First-principles data

At the r2SCAN level, the (11-20) surface of PtNi2Cu3 (space group P3m1) (7.8 Å film) (remark: doubtful) shows a surface formation energy of 1.96 J m-2.
At the r²SCAN+SOC level, the (010) surface plane of monoclinic In<sub>3</sub>SbS<sub>6</sub> (space group P2<sub>1</sub>/m) (film thickness 7.7 Å) (remark: doubtful: it includes the strain energy of another functional's geometry) shows a surface formation energy of 0.31 J m-2.
At the r²SCAN+SOC level, the (110) surface plane of tetragonal Sc<sub>2</sub>RuBi (space group P4/mmm) (film thickness 6.9 Å) shows a surface formation energy of 1.19 J m-2.
According to r²SCAN+rVV10, the (010) surface plane of orthorhombic Sr<sub>3</sub>Al<sub>2</sub>Ge<sub>2</sub> (space group Immm) (film thickness 9.6 Å) (remark: doubtful: it includes the strain energy of another functional's geometry) has a surface formation energy of 0.98 J m-2.
According to r2SCAN, the (10-10) surface plane of trigonal RhPd<sub>2</sub>In<sub>6</sub> (space group P-3m1) (film thickness 7.8 Å) has a surface formation energy of 1.01 J m-2.
According to SOGGA, the (110) surface plane of tetragonal Y<sub>3</sub>Ag<sub>2</sub>Al (space group P4/mmm) (film thickness 7.5 Å) (remark: doubtful: it includes the strain energy of another functional's geometry) has a surface formation energy of 1.26 J m-2.
At the PBEsol level, the (11-20) surface plane of hexagonal Nb<sub>2</sub>CP (space group P6<sub>3</sub>/mmc) (film thickness 6.5 Å) shows a surface formation energy of 2.77 J m-2.
According to HSE06, the (110) surface plane of cubic ScAu (space group Pm-3m) (film thickness 4.7 Å) (remark: doubtful: it includes the strain energy of another functional's geometry) has a surface formation energy of 1.21 J m-2.
According to LDA, the (11-20) surface plane of rhombohedral Ti<sub>2</sub>GeN (space group R-3m) (film thickness 4.5 Å) (remark: doubtful: it includes the strain energy of another functional's geometry) has a surface formation energy of 2.20 J m-2.
At the HSE06 level, the (010) surface plane of orthorhombic CoNiAs (space group Pnma) (film thickness 7.0 Å) (remark: doubtful: it includes the strain energy of another functional's geometry) shows a surface formation energy of 1.81 J m-2.
At the optB88-vdW level, the (11-20) surface plane of hexagonal BaPdP (space group P-6m2) (film thickness 4.2 Å) (remark: doubtful: it includes the strain energy of another functional's geometry) shows a surface formation energy of 0.91 J m-2.
According to r²SCAN+rVV10, the (110) surface plane of orthorhombic NbVMo<sub>3</sub> (space group Cmcm) (film thickness 8.5 Å) has a surface formation energy of 3.39 J m-2.
According to PBEsol, the (010) surface plane of orthorhombic InSn<sub>5</sub> (space group Cmmm) (film thickness 21.6 Å) (remark: doubtful) has a surface formation energy of 0.50 J m-2.
At the MACE-MPA-0 (machine-learned potential) level, the (101) surface of Ti5Se4 (space group I4/m) (6.5 Å film) shows a surface formation energy of 1.18 J m-2.
According to SevenNet-0 (machine-learned potential), the (100) surface plane of orthorhombic Ba<sub>2</sub>GaAsP (space group Pmmn) (film thickness 6.4 Å) has a surface formation energy of 0.41 J m-2.
At the LDA level, the (010) surface of BaSnS3 (space group Pnma) (3.9 Å film) (remark: doubtful: it includes the strain energy of another functional's geometry) shows a surface formation energy of 0.46 J m-2.
According to vdW-DF2, the (100) surface of CaZn3Ge2 (space group C2/m) (21.5 Å film) (remark: doubtful: it includes the strain energy of another functional's geometry) has a surface formation energy of 0.76 J m-2.
According to MACE-MPA-0 (machine-learned potential), the (110) surface of VWCr2 (space group Fm-3m) (8.3 Å film) has a surface formation energy of 2.95 J m-2.
According to r²SCAN+rVV10, the (10-10) surface plane of hexagonal YNiSn (space group P-62m) (film thickness 6.2 Å) (remark: doubtful: it includes the strain energy of another functional's geometry) has a surface formation energy of 1.67 J m-2.
According to r2SCAN, the (101) surface plane of tetragonal CaSnS<sub>2</sub> (space group P4/nmm) (film thickness 7.6 Å) has a surface formation energy of 0.53 J m-2.
At the PET-OMat-S (machine-learned potential) level, the (101) surface plane of tetragonal Cu<sub>4</sub>As (space group I4/m) (film thickness 9.3 Å) shows a surface formation energy of 1.13 J m-2.
According to SevenNet-l3i5 (machine-learned potential), the (100) surface plane of tetragonal LaIrSbO (space group P4/nmm) (film thickness 6.3 Å) has a surface formation energy of 0.86 J m-2.
According to PBEsol, the (001) surface plane of GdFeO3-type BiRhO<sub>3</sub> (film thickness 5.3 Å) has a surface formation energy of 0.93 J m-2.
At the optB88-vdW level, the (001) surface plane of monoclinic Ru<sub>2</sub>Rh<sub>3</sub>Pt<sub>4</sub> (space group C2/m) (film thickness 11.6 Å) (remark: doubtful: it includes the strain energy of another functional's geometry) shows a surface formation energy of 2.15 J m-2.
According to PET-OMAD-S (machine-learned potential), the (100) surface plane of tetragonal SrCa<sub>2</sub>Zn<sub>2</sub> (space group I4/mmm) (film thickness 9.8 Å) has a surface formation energy of 0.41 J m-2.
According to PBEsol, the (001) surface plane of orthorhombic UTcC<sub>2</sub> (space group Pnma) (film thickness 5.5 Å) has a surface formation energy of 3.04 J m-2.
At the PBEsol level, the (100) surface plane of tetragonal AlSnS<sub>2</sub> (space group I4/mcm) (film thickness 3.9 Å) shows a surface formation energy of 0.25 J m-2.
At the HSE06 level, the (001) surface plane of tetragonal Ru<sub>5</sub>Pt<sub>4</sub> (space group I4/mmm) (film thickness 3.8 Å) (remark: doubtful: it includes the strain energy of another functional's geometry) shows a surface formation energy of 2.69 J m-2.
At the PET-OMat-S (machine-learned potential) level, the (100) surface plane of tetragonal Y<sub>2</sub>InSn<sub>2</sub> (space group P4/mbm) (film thickness 15.4 Å) shows a surface formation energy of 0.70 J m-2.
According to r²SCAN+SOC, the (110) surface plane of orthorhombic ordered InAs<sub>0.5</sub>Sb<sub>0.5</sub> (space group Pmc2<sub>1</sub>) (film thickness 3.9 Å) (remark: doubtful: it includes the strain energy of another functional's geometry) has a surface formation energy of 0.38 J m-2.
According to LDA, the (110) surface plane of monoclinic AgZn<sub>4</sub> (space group C2/m) (film thickness 10.5 Å) (remark: doubtful: it includes the strain energy of another functional's geometry) has a surface formation energy of 1.50 J m-2.
According to r2SCAN, the (100) surface plane of monoclinic Pt<sub>5</sub>Cu (space group C2/m) (film thickness 17.4 Å) has a surface formation energy of 1.92 J m-2.